Simulation summary

Compound & Symmetry & System & Functional & Remark & Result \\
\hline
ZrAs2 & Pnma & (010) surface, 3.6 Å film & DFT-LDA & - & avg. NN distance r$_{NN}$ 2.525 angstrom; separation of the film's two opposite outermost atomic planes 2.321 angstrom; minimum nearest-neighbour distance 2.459 angstrom \\
Co1 Cu1 Si2 & Pmn2$_1$, no. 31 & (010) surface, t$_{film}$ = 5.2 Å & DFT (PBEsol) & - & avg. NN distance r$_{NN}$ 2.293 angstrom; separation of the film's two opposite outermost atomic planes 3.959 angstrom; minimum nearest-neighbour distance 2.232 angstrom \\
Hg2 S1 Se2 Zn1 & Cm, no. 8 & (010) surface, t$_{film}$ = 8.5 Å & DFT (PBE) & - & avg. NN distance r$_{NN}$ 2.436 angstrom; separation of the film's two opposite outermost atomic planes 6.902 angstrom; minimum nearest-neighbour distance 2.291 angstrom \\
Cd1 Mg5 O6 & C2/m, no. 12 & (100) surface, t$_{film}$ = 9.2 Å & DFT (PBE) & - & avg. NN distance r$_{NN}$ 2.082 angstrom; separation of the film's two opposite outermost atomic planes 8.093 angstrom; minimum nearest-neighbour distance 2.034 angstrom \\
GaS & R-3m & sheet, 2 layers & r²SCAN+D3(BJ) & - & avg. NN distance r$_{NN}$ 2.329 angstrom; vertical distance between the top and bottom atoms 12.34 angstrom; mean interlayer spacing ⟨d⟩ 7.763 angstrom \\
2H-NbS$_2$ & - & two-dimensional crystal, 1-layer slab & PBE+D3(BJ) & - & avg. NN distance r$_{NN}$ 2.472 angstrom; vertical distance between the top and bottom atoms 3.134 angstrom; cell length a 3.311 angstrom \\
Ge1 Si1 Ti2 & C2/m, no. 12 & (010) surface, t$_{film}$ = 7.3 Å & DFT (PBE) & doubtful & avg. NN distance r$_{NN}$ 2.626 angstrom; separation of the film's two opposite outermost atomic planes 5.743 angstrom; minimum nearest-neighbour distance 2.551 angstrom \\
C1 N1 Zr2 & P$\bar{3}$m1, no. 164 & (10$\bar{1}$0) surface, t$_{film}$ = 5.6 Å & DFT (PBE) & - & avg. NN distance r$_{NN}$ 2.225 angstrom; separation of the film's two opposite outermost atomic planes 4.172 angstrom; minimum nearest-neighbour distance 2.197 angstrom \\
Cd1 In1 Li1 Ni1 & F$\bar{4}$3m, no. 216 & (110) surface, t$_{film}$ = 6.8 Å & DFT (PBE) & - & avg. NN distance r$_{NN}$ 2.718 angstrom; separation of the film's two opposite outermost atomic planes 5.205 angstrom; minimum nearest-neighbour distance 2.628 angstrom \\
C1 Ta2 & - & thin film exposing the (10$\bar{1}$0) face, thickness of about 8 Å, with substitution of the outermost Ta by W & DFT (PBE) & - & avg. NN distance r$_{NN}$ 2.132 angstrom; vertical distance between the top and bottom atoms 6.441 angstrom; d$_{NN}$ between a substituted site and the rest of the film 2.051 angstrom \\
Cu4 Pt1 & R$\bar{3}$m, no. 166 & (10$\bar{1}$1) surface, t$_{film}$ = 9.0 Å & DFT-LDA & - & avg. NN distance r$_{NN}$ 2.444 angstrom; separation of the film's two opposite outermost atomic planes 7.977 angstrom; minimum nearest-neighbour distance 2.391 angstrom \\
Ag1 Au2 & P$\bar{3}$m1, no. 164 & (0001) surface, t$_{film}$ = 7.0 Å & r2SCAN meta-GGA & - & avg. NN distance r$_{NN}$ 2.893 angstrom; separation of the film's two opposite outermost atomic planes 4.736 angstrom; minimum nearest-neighbour distance 2.893 angstrom \\
Ga1 In5 Se2 Te4 & - & two-dimensional crystal & DFT (PBEsol) & - & avg. NN distance r$_{NN}$ 2.680 angstrom; vertical distance between the top and bottom atoms 5.706 angstrom; cell length a 4.157 angstrom; b-axis lattice constant 21.48 angstrom; average nearest-neighbor distance around Se (CN = 3) 2.631 angstrom; average nearest-neighbor distance around Te (CN = 3) 2.802 angstrom \\
L10 FePt & - & (110) surface, t$_{film}$ = 7.6 Å & DFT (PBEsol) & - & avg. NN distance r$_{NN}$ 2.615 angstrom; separation of the film's two opposite outermost atomic planes 5.649 angstrom; minimum nearest-neighbour distance 2.613 angstrom \\
Cd2 Mn3 Te5 & R3m, no. 160 & (11$\bar{2}$0) surface, t$_{film}$ = 9.0 Å & DFT (PBEsol) & not the ground state & avg. NN distance r$_{NN}$ 2.683 angstrom; separation of the film's two opposite outermost atomic planes 7.388 angstrom; minimum nearest-neighbour distance 2.643 angstrom \\
FeCo5 & P-6m2 & (11-20) surface, 6.1 Å film & DFT (PBEsol) & - & avg. NN distance r$_{NN}$ 2.373 angstrom; separation of the film's two opposite outermost atomic planes 4.948 angstrom; minimum nearest-neighbour distance 2.354 angstrom \\
Hf4 Sn1 Zn1 & C2/m, no. 12 & (010) surface, t$_{film}$ = 3.6 Å & DFT (PBEsol) & - & avg. NN distance r$_{NN}$ 2.811 angstrom; separation of the film's two opposite outermost atomic planes 1.964 angstrom; minimum nearest-neighbour distance 2.780 angstrom \\
Hg1 Te2 Zn1 & P3m1, no. 156 & (11$\bar{2}$0) surface, t$_{film}$ = 6.7 Å & DFT (PBEsol) & - & avg. NN distance r$_{NN}$ 2.637 angstrom; separation of the film's two opposite outermost atomic planes 4.967 angstrom; minimum nearest-neighbour distance 2.573 angstrom \\
zinc-blende CdTe & F$\bar{4}$3m, no. 216 & (110) surface, t$_{film}$ = 9.1 Å & DFT-LDA & - & avg. NN distance r$_{NN}$ 2.741 angstrom; separation of the film's two opposite outermost atomic planes 7.313 angstrom; minimum nearest-neighbour distance 2.735 angstrom \\
FeB & Cmcm & (001) surface, 8.9 Å film & DFT (PBEsol) & - & avg. NN distance r$_{NN}$ 1.934 angstrom; separation of the film's two opposite outermost atomic planes 7.315 angstrom; minimum nearest-neighbour distance 1.782 angstrom \\
anatase-type SnO2 & I41/amd & (110) surface, 5.7 Å film & DFT (PBEsol) & - & avg. NN distance r$_{NN}$ 1.976 angstrom; separation of the film's two opposite outermost atomic planes 4.686 angstrom; minimum nearest-neighbour distance 1.942 angstrom \\
herzenbergite (SnS) & - & (010) surface, t$_{film}$ = 6.0 Å & DFT (PBE) & - & avg. NN distance r$_{NN}$ 2.508 angstrom; separation of the film's two opposite outermost atomic planes 3.793 angstrom; minimum nearest-neighbour distance 2.422 angstrom \\
Pb4SSe3 & P4/mmm & (110) surface, 6.0 Å film & DFT (PBEsol) & - & avg. NN distance r$_{NN}$ 2.748 angstrom; separation of the film's two opposite outermost atomic planes 2.831 angstrom; minimum nearest-neighbour distance 2.650 angstrom \\
C1 Si1 Ti2 & Imm2, no. 44 & (100) surface, t$_{film}$ = 5.9 Å & DFT (PBEsol) & - & avg. NN distance r$_{NN}$ 2.079 angstrom; separation of the film's two opposite outermost atomic planes 4.899 angstrom; minimum nearest-neighbour distance 1.909 angstrom \\